Computed values

When Er on Y's site in rhombohedral YOF [R-3m] is calculated with r2SCAN meta-GGA (remark: this charge state isn't settled), the shortest Er–F separation, defect charge +2 is 2.13 angstrom, the off-center distance of the Er dopant, charge state +2 is 0.24 angstrom, the shortest Er–O separation, defect charge +1 is 2.22 angstrom and the off-center distance of the Er dopant, charge state +1 is 0.15 angstrom.
When cleavage through a sheet of Nb on Ir sites in the (111) plane of Ir [Fm-3m] (3.91 Nb per nm² or 1 per 4 primitive cells of the plane, neutral cell, cut between atomic planes 2.22 Å apart) is calculated with RPBE on rescaled r2SCAN geometries (remark: not checked against measurements), the relaxed work of separation W_sep (both surfaces combined) is 4.34 J m⁻².